DFT results

* H transfer from adsorbed SiHF to the Si/Ti-terminated C54-TiSi₂(131) surface (unit cell with a < b < c) to give SiF* and H*: rev-vdW-DF2 breaking Si-H bond distance at the TS 2.17 Å, ν‡ (magnitude of the imaginary frequency, fixed slab) 610 cm-1, Bader charge on the adsorbate in the transition state (net) -0.67 e, ΔE_ZPE‡ for the forward reaction -0.08 eV
* dissociation of adsorbed SiH(CH₃)₂ into adsorbed Si(CH₃)₂ and H on W(110): rev-vdW-DF2 breaking Si-H bond distance at the TS 2.05 Å, ν‡ (magnitude of the imaginary frequency, fixed slab) 601 cm-1, Bader charge on the adsorbate in the transition state (net) -0.40 e, ΔE_ZPE‡ for the forward reaction -0.07 eV
* H transfer to the surface, SiH₃OC(CH₃)(CHC(CH₃)(O))* → SiH₂OC(CH₃)(CHC(CH₃)(O))* + H*, on Mo(110): rev-vdW-DF2 (remark: it probably has a faster way to split) breaking Si-H bond distance at the TS 1.99 Å, ν‡ (magnitude of the imaginary frequency, fixed slab) 494 cm-1, Bader charge on the adsorbate in the transition state (net) -1.71 e, ΔE_ZPE‡ for the forward reaction -0.05 eV
* dissociation of adsorbed SiH₃F into adsorbed SiH₂F and adsorbed H on the Ru/Si-terminated (110) surface of CsCl-type RuSi: rev-vdW-DF2 (remark: it probably has a faster way to split) breaking Si-H bond distance at the TS 3.27 Å, ν‡ (magnitude of the imaginary frequency, fixed slab) 480 cm-1, Bader charge on the adsorbate in the transition state (net) -0.02 e, ΔE_ZPE‡ for the forward reaction -0.08 eV
* elementary step *Si₃H₈ → *SiH₃SiH₂SiH₂ + *H on the Ni/Si-terminated (010) facet of NiSi in the cell setting with b < a < c: rev-vdW-DF2 (remark: the barrier may be too low, as DFT didn't follow the whole path) breaking Si-H bond distance at the TS 2.22 Å, ν‡ (magnitude of the imaginary frequency, fixed slab) 549 cm-1, Bader charge on the adsorbate in the transition state (net) 0.15 e, ΔE_ZPE‡ for the forward reaction -0.08 eV
* splitting of chemisorbed SiHCl into adsorbed SiCl and a hydrogen adatom on Si-terminated Mo₅Si₃(110): rev-vdW-DF2 breaking Si-H bond distance at the TS 1.86 Å, ν‡ (magnitude of the imaginary frequency, fixed slab) 148 cm-1, Bader charge on the adsorbate in the transition state (net) -0.29 e, ΔE_ZPE‡ for the forward reaction -0.05 eV
* the reaction Si3H8* → SiH3SiHSiH3* + H* on Si-terminated Mo3Si(110): rev-vdW-DF2 (remark: it probably has a faster way to split) breaking Si-H bond distance at the TS 2.11 Å, ν‡ (magnitude of the imaginary frequency, fixed slab) 414 cm-1, Bader charge on the adsorbate in the transition state (net) -0.54 e, ΔE_ZPE‡ for the forward reaction -0.07 eV
* SiH₃Cl_ad → SiH₂Cl_ad + H_ad on RhSi(011) (MnP-type, Si-terminated, axes b < a < c): rev-vdW-DF2 breaking Si-H bond distance at the TS 1.59 Å, ν‡ (magnitude of the imaginary frequency, fixed slab) 45 cm-1, Bader charge on the adsorbate in the transition state (net) -0.02 e, ΔE_ZPE‡ for the forward reaction 0.00 eV